DFT results

| crystal | space group | case | functional | remark | energy of formation [eV] |
|---|---|---|---|---|---|
| Hf7TaC6N2 | Cm | neutral Hf vacancy (site 6 of 7), 48-atom cell, from the pure elements | PBEsol | - | 8.2 |
| Al2C | P63/mmc | neutral Al-on-C antisite, 54-atom cell, C-rich | r2SCAN | - | 6.5 |
| ScZn2 | P-62m, hexagonal | neutral Zn vacancy (VZn) (next to 6 Sc and 3 Zn), 27-atom cell, Sc-rich | r²SCAN+D3(BJ) | - | 1.0 |
| Ni5AgIn9 | P31m | neutral In-on-Ni antisite (next to 8 In and 3 Ni), 30-atom cell, from the pure elements | r2SCAN | - | 1.7 |
| NbPt12Ti3 | P4/mmm, tetragonal | neutral Ti vacancy (VTi) (site 2 of 2), 32-atom cell, from the pure elements | MACE-MPA-0 (machine-learned potential) | - | 2.8 |
| Pb7S6Se | R-3 | neutral S-on-Pb antisite (next to 5 S and 1 Se), 28-atom cell, from the pure elements | BEEF-vdW | doubtful: it includes the strain energy of another functional's geometry | 2.4 |
| NSbSr2Zn | P21/m, monoclinic | neutral Sb vacancy (VSb), 30-atom cell, from the pure elements | r²SCAN+D3(BJ) | doubtful: it includes the strain energy of another functional's geometry | 3.8 |
| Sr3MgAl8 | R3m | neutral Mg vacancy, 48-atom cell, from the pure elements | r2SCAN | doubtful | 0.5 |
| Hf2Se3Te3Ti | P3m1, trigonal | neutral Se vacancy (VSe) (site 3 of 3), 36-atom cell, from the pure elements | HSE06+D3(BJ) | doubtful: it includes the strain energy of another functional's geometry | 4.6 |
| IrCo3Si2 | Pmc21 | neutral Si vacancy (10-fold site), 24-atom cell, from the pure elements | PBEsol | - | 3.5 |
| AuCu2S4Si | I-42m, tetragonal | neutral Si on the S site (SiS), 32-atom cell, from the pure elements | PBEsol | - | 1.6 |
| Hf3FeCo2 | P-3m1 | neutral Hf-on-Co antisite (site 2 of 3), 36-atom cell, from the pure elements | PET-OMat-S (machine-learned potential) | - | 2.6 |
| AlGaN4Sc2 | Pm, monoclinic | neutral Sc vacancy (VSc) (site 1 of 2), 32-atom cell, from the pure elements | r2SCAN | - | 9.5 |
| In4Se3S | R3m | neutral In vacancy (site 4 of 4), 32-atom cell, from the pure elements | r²SCAN+rVV10 | doubtful: it includes the strain energy of another functional's geometry | 2.8 |
| CoFe9MnPt | P4mm, tetragonal | neutral Fe vacancy (VFe) (site 1 of 6), 24-atom cell, from the pure elements | PET-OMat-S (machine-learned potential) | - | 1.7 |
| Cu4ZnZr | F-43m, cubic | neutral Zr vacancy (VZr), 24-atom cell, from the pure elements | LDA | doubtful: it includes the strain energy of another functional's geometry | 3.0 |